First-principles data

Cr3 Pd1 S6 (R-3, rhombohedral); HSE06; calculated band-gap energy 0.0 eV
Rb3 S4 Ta1 (Pnma, orthorhombic); HSE06; calculated band-gap energy 3.8 eV